{"compound": "Mn5 adsorbed on single-layer 1T-HfS2", "system": "lowest heaped or upright form", "method": "r2SCAN+rVV10", "minimum Mn–Mn distance within the cluster [Å]": 2.62, "nearest-neighbor distance to a surface S atom [Å]": 2.34, "Q_Bader of the cluster [e]": 2.88, "net spin magnetisation of the cluster by Hirshfeld partitioning [μB]": 3.9, "E_adh, frozen free-cluster reference (positive = bound) [eV]": 6.57}
{"compound": "Mn_6 adsorbed on pristine β-Si3N4(0001)", "system": "lowest heaped or upright form", "method": "r2SCAN+rVV10", "remark": "an atom lies within the surface; the surface is metastable, as it has a lower form", "minimum Mn–Mn distance within the cluster [Å]": 2.60, "nearest-neighbor distance to a surface N atom [Å]": 1.97, "Q_Bader of the cluster [e]": 4.19, "net spin magnetisation of the cluster by Hirshfeld partitioning [μB]": 0.1, "E_adh, frozen free-cluster reference (positive = bound) [eV]": 15.86}
{"compound": "a 5-atom Mn cluster on θ-TaN(0001), with a full layer of NH in the places of the next N", "system": "lowest heaped or upright form", "method": "GGA-PBEsol", "remark": "an idealized termination", "minimum Mn–Mn distance within the cluster [Å]": 2.22, "nearest-neighbor distance to a surface N atom [Å]": 1.92, "Q_Bader of the cluster [e]": 1.78, "net spin magnetisation of the cluster by Hirshfeld partitioning [μB]": 0.0, "E_adh, frozen free-cluster reference (positive = bound) [eV]": 6.61}
{"compound": "Mn_6 cluster on 1L-MoTe2", "system": "lowest heaped or upright form", "method": "r2SCAN+rVV10", "remark": "its magnetic state differs between methods", "minimum Mn–Mn distance within the cluster [Å]": 2.53, "nearest-neighbor distance to a surface Te atom [Å]": 2.62, "Q_Bader of the cluster [e]": 1.64, "net spin magnetisation of the cluster by Hirshfeld partitioning [μB]": 1.8, "E_adh, frozen free-cluster reference (positive = bound) [eV]": 3.11}